[r2SCAN] Ba2Mg4Sn3Ge (space group C222), Ag substituting for Mg (site 3 of 3), 1 in 12: density of states within about 0.4 eV of the Fermi level = 0.319 states/eV per atom